Computed values

compound; system; theory; remark; result
clean surface of Al2O3 in the amorphous phase; "Cl atom (bonded to Zr; 1.7 Å above the adsorbate-free surface's top heavy atom) of intact adsorbed ZrCl4, surface coverage 0.90 nm⁻²"; r2SCAN ΔSCF on r2SCAN+rVV10 geometries; "its lab check passed, but had no case like this; one small patch, and a learned potential made the glass; at best metastable, as a reacted form is lower"; binding energy E_b of the chlorine 2p3/2 level with respect to the vacuum level of the surface without adsorbates (calibrated to one measured line) 204.69 eV
clean monoclinic HfO2(-111) surface; "Cl atom (bonded to Ta; Cl-Ta 2.32 Å) of intact adsorbed TaCl5, surface coverage 0.76 nm⁻²"; r2SCAN ΔSCF on r2SCAN+rVV10 geometries; its lab check passed, but had no case like this; binding energy E_b of the chlorine 2p3/2 level with respect to the vacuum level of the surface without adsorbates (calibrated to one measured line) 203.79 eV
adsorbate-free 4H-SiC(11-20) surface; Cl atom (bonded to Si, and to Si of the surface) of intact adsorbed SiMe3Cl, surface coverage 0.93 nm⁻²; r2SCAN ΔSCF on r2SCAN+rVV10 geometries; "its lab check passed, but had no case like this; at best metastable, as a reacted form is lower"; binding energy E_b of the chlorine 2p3/2 level with respect to the vacuum level of the surface without adsorbates (calibrated to one measured line) 205.81 eV
fluorinated wurtzite ZnO(10-10), with 11.9 F per nm²; "Cl atom (in ClH2Si; bonded to Si) of reacted SiH2Cl2 (split into ClFH2Si (with F from the slab, with no bond to the surface) and Cl (on Zn)), coverage 0.75 per nm²"; HSE06 ΔSCF on r2SCAN+rVV10 geometries; "its lab check passed, but had no case like this; the surface is metastable, as it has a lower form; other products may be lower"; binding energy E_b of the chlorine 2p3/2 level with respect to the vacuum level of the surface without adsorbates (calibrated to one measured line) 206.30 eV
bare, unpassivated (111) Cu2O; Cl atom (bonded to Cu of the surface) of reacted Si(nPr)Cl3 (split into C3H7Cl2Si (on Cu and O) and Cl (on Cu)), surface coverage 0.81 nm⁻²; r2SCAN ΔSCF on r2SCAN+rVV10 geometries; "its lab check passed, but had no case like this; another termination may be more stable; the surface is metastable, as it has a lower form; includes a rearrangement of the slab; other products may be lower"; binding energy E_b of the chlorine 2p3/2 level with respect to the vacuum level of the surface without adsorbates (calibrated to one measured line) 203.13 eV
O(2×2)/Ru(0001) surface with hcp-site O at 1/4 ML coverage; "Cl atom (bonded to P; one of 3 alike) of intact adsorbed PCl3, surface coverage 0.99 nm⁻²"; PBEsol ΔSCF on r2SCAN+rVV10 geometries; "its lab check passed, but had no case like this; at best metastable, as a reacted form is lower"; Cl 2p3/2 binding energy (referenced to the Fermi level, calibrated to one measured line) 199.01 eV
(101)-oriented α-cristobalite SiO2 with 4.9 × 10¹⁴ surface OCH3 groups/cm²; "Cl atom (in AlCl2; bonded to Al; one of 2 alike) of reacted AlCl3 (split into AlCl2 (on O) and CH3Cl (with CH3 from the slab, with no bond to the surface)), surface coverage 0.61 nm⁻²"; HSE06 ΔSCF on r2SCAN+rVV10 geometries; "its lab check passed, but had no case like this; other products may be lower"; binding energy E_b of the chlorine 2p3/2 level with respect to the vacuum level of the surface without adsorbates (calibrated to one measured line) 203.60 eV
GaN(0001) with 0.75 ML OH and 0.25 ML H2O together capping every top Ga atom; "Cl atom (in Cl5Si2; bonded to Si; one of 5 alike) of the adsorbed product of the step O-H* + Si2Cl6 → O-Si(SiCl3)Cl2* + HCl (SiCl3 = trichlorosilyl), surface coverage 0.95 nm⁻²"; PBEsol ΔSCF on r2SCAN+rVV10 geometries; "its lab check passed, but had no case like this; the slab has an unscreened polarization field; the surface is metastable, as it has a lower form; the slab's own field lowers the top's lines by roughly 0.2 eV against the substrate's; the product may have lower forms"; binding energy E_b of the chlorine 2p3/2 level with respect to the vacuum level of the surface without adsorbates (calibrated to one measured line) 204.64 eV
bare Co(0001); "Cl atom (in Cl4W; bonded to W, and to 2 Co of the surface; Cl-W 2.40 Å, Cl-surface Co 2.53 to 2.61 Å) of reacted WCl6 (split into Cl4W (on Co) and 2 × Cl (on Co)), coverage 1.19 per nm²"; PBEsol ΔSCF on r2SCAN+rVV10 geometries; "its lab check passed, but had no case like this; other products may be lower"; Cl 2p3/2 binding energy (referenced to the Fermi level, calibrated to one measured line) 198.92 eV
bare, unpassivated (100) TiN; Cl atom (bonded to Ti of the surface) of reacted SiMeCl3 (split into CH3Cl2Si (on Ti) and Cl (on Ti)), surface coverage 0.86 nm⁻²; PBEsol ΔSCF on r2SCAN+rVV10 geometries; "its lab check passed, but had no case like this; other products may be lower"; Cl 2p3/2 binding energy (referenced to the Fermi level, calibrated to one measured line) 198.03 eV
bare, unpassivated (110) InAs; "Cl atom (in Cl3Hf; bonded to Hf; Cl-Hf 2.33 Å; one of 2 alike) of the adsorbed product of the step HfCl4 → HfCl3* + Cl*, surface coverage 0.64 nm⁻²"; HSE06 ΔSCF on r2SCAN+rVV10 geometries; "its lab check passed, but had no case like this; the product may have lower forms"; binding energy E_b of the chlorine 2p3/2 level with respect to the vacuum level of the surface without adsorbates (calibrated to one measured line) 204.65 eV
clean Rh(111) surface; "Cl atom (bonded to Si, and to Rh of the surface; one of 3 alike) of intact adsorbed SiHCl3, surface coverage 1.01 nm⁻²"; RPBE ΔSCF on r2SCAN+rVV10 geometries; "its lab check passed, but had no case like this; at best metastable, as a reacted form is lower"; Cl 2p3/2 binding energy (referenced to the Fermi level, calibrated to one measured line) 200.38 eV
clean Pd(111) surface; "Cl atom (in Cl4W; bonded to W, and to Pd of the surface; one of 3 alike) of the adsorbed product of the step WCl5 → WCl4* + Cl*, surface coverage 0.95 nm⁻²"; RPBE ΔSCF on r2SCAN+rVV10 geometries; "its lab check passed, but had no case like this; the product may have lower forms"; Cl 2p3/2 binding energy (referenced to the Fermi level, calibrated to one measured line) 198.24 eV
bare Ta(110); "Cl atom (bonded to 3 Ta of the surface; one of 3 alike) of reacted WCl5 (split into ClW (on Ta) and 4 × Cl (on Ta)), coverage 0.81 per nm²"; r2SCAN ΔSCF on r2SCAN+rVV10 geometries; "its lab check passed, but had no case like this; other products may be lower"; Cl 2p3/2 binding energy (referenced to the Fermi level, calibrated to one measured line) 199.58 eV
bare cubic TaN(100), distorted; "Cl atom (bonded to Ti, and to Ta of the surface; one of 4 alike) of intact adsorbed TiCl4, coverage 0.65 per nm²"; r2SCAN ΔSCF on r2SCAN+rVV10 geometries; "its lab check passed, but had no case like this; the thin slab distorts; the surface is metastable, as it has a lower form; the slab is probably too thin, so it may be 0.4 eV off"; Cl 2p3/2 binding energy (referenced to the Fermi level, calibrated to one measured line) 199.44 eV
bare Si0.5Ge0.5(100), with buckled dimers (p(2×2)); Cl atom (bonded to Si of the surface) of reacted SiCl4 (split into Cl3Si (on Ge) and Cl (on Si)), coverage 0.82 per nm²; r2SCAN ΔSCF on r2SCAN+rVV10 geometries; "its lab check passed, but had no case like this; one random arrangement of the alloy; other products may be lower"; binding energy E_b of the chlorine 2p3/2 level with respect to the vacuum level of the surface without adsorbates (calibrated to one measured line) 203.88 eV